Computed values

According to r2SCAN+U, MnIn$_{11}$W$_{12}$O$_{48}$ (No. 65) has a bulk modulus of 208 GPa.